Computed values

Crystal; Space group; Case; Method; Remark; Result
Si; -; Rh(Si) defect, neutral charge state, 1 unpaired electron, defect concentration 1 × 10²⁰ cm⁻³; r²SCAN + T-matrix and Boltzmann transport; "this method missed its lab check; leaves out scattering by the defect's spin or reorientation; rough, as its electronic state depends on the k-points"; "lattice thermal conductivity at 300 K with a boundary scattering length of 20 nm 12.4 W/(m·K); lattice thermal conductivity at 300 K with a boundary scattering length of 100 nm 21.9 W/(m·K); lattice thermal conductivity at 300 K with a boundary scattering length of 1000 nm 29.6 W/(m·K)"
monoclinic HfO2; P2_1/c; Zr(Hf)–S(O), minimum-energy configuration at every charge state; DD-r²SCAN; "its two charges lie on unlike sites or axes; not checked against measurements"; "(+2/0) thermodynamic transition level above the valence band edge 2.40 eV; ∂(ε(+2/0) − E_VBM)/∂P -10 meV/GPa; pressure dependence of the (+2/0) level depth below E_C, d(E_C − E_T)/dP 17 meV/GPa"
Cu; Fm-3m; (100) cleavage through a layer of substitutional Zr on Cu sites, Γ_Zr = 3.92 nm⁻² (1 per 4 primitive 2D cells), cell charge q = 0, cut between atomic planes spaced by 1.79 Å, post-cleavage state with Zr on the geometry-optimized surface; r2SCAN; -; "Bader charge on Zr 1.41 e; minimum Zr-Cu distance 2.593 Å; height of zirconium relative to the outermost substrate atom 0.43 Å"
single Ru atom adsorbed on a pseudomorphic Ti bilayer on Ta(110); -; -; r²SCAN+rVV10; "this method missed its lab check on metal adatoms; the added element's arrangement is assumed"; E_ad, free-atom reference (negative for exothermic adsorption) -6.774 eV
diffusion of the substitutional Ru–Rh-vacancy pair along the Σ3 (111)[1-10] STGB of CsCl-type RhAl; -; -; RPBE; not checked against measurements; "migration energy along [1-10] 2.39 eV; migration energy along [11-2] 2.39 eV; minimum migration barrier over directions, relative to the bulk value -1.37 eV; migration barrier in the easiest direction minus the bulk's, plus the segregation energy -1.39 eV"
CH2CH2NCH2 on the Al-terminated (10-11) surface of Ni2Al3; -; -; RPBE//rev-vdW-DF2; the same calculation in rev-vdW-DF2 missed its lab check; E_form (ref. CH4(g), NH3(g), H2(g)) 3.03 eV
HfZrO4; Pc; Al on Zr's site next to W on Hf's site, polar orthorhombic phase, Hf and Zr in alternate (001) planes, charge +2, spin 1/2, about C1 symmetry, nucleus: W with 7 O at 1.83 to 2.20 Å, part of the defect, 3.27 Å from the atom with the most spin; HSE06; "transition-metal guests' couplings missed their lab check; the PAW potential made test molecules' isotropic parts too large; the isotropic part lacks core polarization; in a test radical the isotropic part was over 25% off the all-electron value"; isotropic hyperfine parameter a for ¹⁸³W -1.69 MHz
As-site-doped AlAs (F-43m) with 3.4×10²⁰ O atoms per cm³ (1.56% of that sublattice); -; regular array of uncharged dopant atoms, r2SCAN-optimized cell of the undoped host, site point group 3m, spin-orbit effects omitted; r2SCAN; not checked against measurements; "VBM energy of the doped crystal relative to the pristine VBM, after alignment at the host cores -0.010 eV; VBM spectral weight 94 %; VBM weight on O 0.2 %; VB edge exchange splitting (minority spin minus majority spin) 0.005 eV; E_C(doped) − E_C(undoped) with the host cores aligned 0.033 eV; spectral weight P_Km(k) of the conduction band edge state 92 %"
In-Ga-Zn oxide (amorphous, 1:3:6 metal atomic ratio); -; "O atom (bonded to 1 In and 2 Zn; 3.82 Å from the defect) at an O vacancy (charge 0; the missing O was bonded to 4 Zn; nearest metals Zn at 1.6 Å, Zn at 1.8 Å, Zn at 1.8 Å, Zn at 2.9 Å and Zn at 3.1 Å)"; r2SCAN; "not checked against measurements; a learned potential made the glass; with the core hole its sign may differ"; "initial-state O 1s binding energy relative to the average for oxygen in the defect-free film -0.39 eV; O 1s binding energy shift in the initial-state approximation, relative to the same atom without the defect -0.02 eV"
clean GaAs(110) surface; -; N atom (bonded to 2 C and Hf, and to Ga of the surface) of intact adsorbed HfCp(NMe2)3, θ = 0.74 nm⁻²; r²SCAN+rVV10; -; "d_min(N–C) 1.47 Å; maximum bond distance r_max(N–C) 1.48 Å; interatomic distance between bonded N and Hf atoms 2.30 Å; nitrogen–gallium bond distance to the surface 2.05 Å; vertical distance above the highest heavy atom of the adsorbate-free surface 1.7 Å"
aqueous Si-Si bond cleavage of Si(OH)F-Si by water with NH3 assisting, ten-atom silicon cage capped with H, edge site, as on the (100) face (cluster model); -; extra explicit waters: 3, etchant: 1 M, mechanism: associative; LC-ωPBE-D3(BJ)/SMD//B3LYP-D4; this method missed its lab check; relative Gibbs energy of the post-reaction complex (25 °C, separated reactants as zero) -77.1 kJ/mol
zinc-blende ZnS(110), with one H2S for each top Zn, a third of them split into SH and H; -; "C atom (in C2H8N, which has no bond to the surface; bonded to 3 H and N; one of 2 alike) of reacted HNMe2 (turned into C2H8N (with H from the slab, with no bond to the surface)), coverage 0.82 per nm²"; r²SCAN ΔSCF on r²SCAN+rVV10 geometries; "its lab check passed, but had no case like this; the surface is metastable, as it has a lower form; other products may be lower"; C 1s BE (vs. E_vac of the adsorbate-free surface, one-point calibration to experiment) 291.59 eV
Al3Sc; Pm-3m; Cu₃Au-type, simple shear on the (111) plane in the [-1-12] direction, other stress components relaxed; PBEsol; "not checked against measurements; in r2SCAN an instability sets in before the peak"; engineering shear strain γ at the ideal shear strength 31.5 %
beta-Ga2O3; C2/m; S(O) defect, O site type: 3 × Ga at mean 1.91 Å, spin polarization 1 μB at q = +3 and 0 μB at q = +2; r2SCAN; "one charge is never the lowest (negative U); one charge would lose its carrier to a band"; "offset ΔQ of the potential energy curve minima for charge states +3 and +2 2.69 amu^½ Å; peak atomic displacement for the +3/+2 charge-state pair 0.15 Å"
bilayer of α-In2Se3-type Al2Te3 (fourfold side down) sliding from AbBcA BcCaB to AbBcA CaAbC stacking; -; sites labeled bottom to top, uppercase for anions and lowercase for cations; rev-vdW-DF2; "not checked against measurements; rough, as the gap is nearly or fully closed; sensitive to the choice of valence shells"; "interlayer binding energy (in AbBcA BcCaB stacking) 17.54 meV/Å²; peak interlayer shear stress (out of AbBcA BcCaB stacking) 353 MPa"
(0001) surface of β-Si3N4 bearing 6.0 F and 6.0 NH per nm²; -; recoil ejection of H from the surface, kick 25° from the outward normal at a random open azimuth to the H atom, which has 1 H-N bond to the surface and lies 0.45 Å below the highest atom, 1.50 nm² cell at 0 K, one trajectory after a recoil of 5.845 eV; r²SCAN molecular dynamics; -; "local moment μ_H (within atomic spheres, t = 2.02 fs) 0.00 Bohr magnetons; local moment μ_H (within atomic spheres, t = 5.49 fs) 0.24 Bohr magnetons; local moment μ_H (within atomic spheres, t = 42.12 fs) 0.38 Bohr magnetons; local moment μ_H (within atomic spheres, t = 49.06 fs) 0.38 Bohr magnetons; local moment μ_H (within atomic spheres, t = 54.45 fs) 0.38 Bohr magnetons; local moment μ_H (within atomic spheres, t = 60.73 fs) 0.38 Bohr magnetons"